Compound & Symmetry & Theory & Incompressibility [GPa] \\
\hline
sodium hexafluoroantimonate & Fm$\bar{3}$m & DFT (PBEsol) & 21 \\
yttrium gallium aluminum nitride YGa$_{2}$AlN$_{4}$ & P$\bar{4}$2m & DFT (PBEsol) & 163 \\
Ca3ZnO4 & R-3m & rigid-ion Morse (force field) & 128 \\
Ta$_{3}$Mo$_{3}$Si$_{2}$C$_{4}$ & P3m1 & PET-OMat-S (machine-learned potential) & 247 \\